1. amorphous HfO2 with 6.7×10¹⁴ OH/cm², reaction [C11H19O2]* + HfCl4 → Cl* + [C11H19O2]HfCl3* at a full inhibitor layer of 2,2,6,6-tetramethyl-3,5-heptanedione (enol) (bound by Hthd + OH* → C11H19O2* + H2O; 1.7 per nm²), 1.19 nm² periodic slab model: rev-vdW-DF2//r2SCAN+rVV10 (remark: not checked against measurements; an unconfirmed saddle; one patch of a glass that a learned potential made) TS energy relative to separated reactants 0.20 eV, energy barrier with respect to the adsorbed state 0.55 eV